DFT results

formula & system & functional & remark & result \\
\hline
SiF$_{4}$ adsorbed on Cl-terminated Ge(100)-(2×1) with one Cl per dimer atom & molecular adsorption, coverage 0.78 nm⁻² & r2SCAN+rVV10 & - & Bader charge on the adsorbate (net, positive for electron loss) -0.04 e; change in vacuum level on adsorption -0.01 eV \\
CH$_{2}$ adsorbed on Cl-terminated Si(100)-(2×1) with one Cl per dimer atom & molecular adsorption, coverage 0.85 nm⁻² & r2SCAN+rVV10 & distant slab atoms move, so it may depend on the cell's size; at best metastable, as a reacted form is lower in r2SCAN+rVV10 & Bader charge on the adsorbate (net, positive for electron loss) -0.30 e; change in vacuum level on adsorption -0.46 eV; magnitude of the net Hirshfeld spin moment on the adsorbate 0.00 Bohr magnetons \\
atomic H adsorbed on α-cristobalite SiO2(101) with 4.9 Cl per nm² & adsorbate loading of 0.61 per nm² & r2SCAN+rVV10 & - & Bader charge on the adsorbate (net, positive for electron loss) 0.01 e; change in vacuum level on adsorption 0.01 eV; magnitude of the net Hirshfeld spin moment on the adsorbate 0.91 Bohr magnetons \\
NiCp adsorbed on Al/Ni-terminated NiAl(110) precovered with 12.2 Al per nm² & in-plane cell area 1.64 nm² & rev-vdW-DF2 & - & Bader charge on the adsorbate (net) -2.58 e; work-function difference between the surface with and without the adsorbate -0.40 eV; highest harmonic wavenumber of the adsorbate 3122 1/cm \\
F-precovered Mo(110) (7.1 F per nm²) with adsorbed CH$_{2}$OH & in-plane cell area 1.12 nm² & rev-vdW-DF2 & the layer rearranges into a higher form than its reference, and a lower one may exist & Bader charge on the adsorbate (net) -0.37 e; work-function difference between the surface with and without the adsorbate -0.63 eV; highest harmonic wavenumber of the adsorbate 3559 1/cm \\
atomic Cu adsorbed on Al-terminated θ-CuAl2(001) precovered with 3.4 CH3CH(CH2)CH3 per nm² & 1.46 nm² cell & rev-vdW-DF2 & the surface itself rearranges & Bader charge on the adsorbate (net) -1.23 e; work-function difference between the surface with and without the adsorbate 0.04 eV; highest harmonic wavenumber of the adsorbate 179 1/cm \\
Mo(NH$_{2}$)(OH)/β-Mo$_{2}$N(001) (mixed Mo/N termination) & - & rev-vdW-DF2 & the program warned about an electronic state & Bader charge on the adsorbate (net) -0.45 e; work function shift on adsorption at 1 adsorbate per 1.08 nm² -0.46 eV; highest harmonic wavenumber of the adsorbate 3540 1/cm \\
Al/Sc-terminated Al$_{3}$Sc(111) with adsorbed CCHCHCHCC & - & rev-vdW-DF2 & - & Bader charge on the adsorbate (net) -3.01 e; work function shift on adsorption at 1 adsorbate per 1.16 nm² -0.21 eV; highest harmonic wavenumber of the adsorbate 3078 1/cm \\
CH$_{2}$CCHC on Ni(111) & - & rev-vdW-DF2 & - & Bader charge on the adsorbate (net) -0.73 e; work function shift on adsorption at 1 adsorbate per 0.85 nm² -0.52 eV; highest harmonic wavenumber of the adsorbate 3030 1/cm \\
MeSH adsorbed on hydroxylated α-Al2O3(0001), with 15.3 bridging OH per nm² & molecular adsorption, coverage 0.73 nm⁻² & r2SCAN+rVV10 & - & Bader charge on the adsorbate (net, positive for electron loss) -0.01 e; change in vacuum level on adsorption 0.26 eV \\
Ti(HCl)CpNCl adsorbed on N/Ti-terminated TiN(100) & - & rev-vdW-DF2 & some starts fell apart, so it may be short-lived & Bader charge on the adsorbate (net) -0.82 e; work function shift on adsorption at 1 adsorbate per 1.07 nm² 0.18 eV; highest harmonic wavenumber of the adsorbate 3147 1/cm \\
WCp2H2 adsorbed on bare Cu(111) & molecular adsorption, coverage 1.14 nm⁻² & r2SCAN+rVV10 & - & Bader charge on the adsorbate (net, positive for electron loss) 0.09 e; ΔΦ$_{ads}$ -2.20 eV \\